Q: What does DFT (LDA) give for Ga3Nb2Pd3 (space group C222) (remark: doubtful: it includes the strain energy of another functional's geometry)?
A: The alloy formation enthalpy from the I4/mmm parent compounds NbPd3 and NbGa3 is 91.31 meV atom⁻¹.

Q: What does PET-OMAD-S (machine-learned potential) give for Al2PtSiSr (space group I4mm)?
A: The c44 is 52.07 GPa, the Poisson's ratio (Voigt–Reuss–Hill average) is 0.281, the polycrystalline P-wave velocity is 4.782 km s⁻¹, the polycrystalline transverse sound velocity is 2.642 km s⁻¹ and the Θ_D (elastic) is 326.5 K.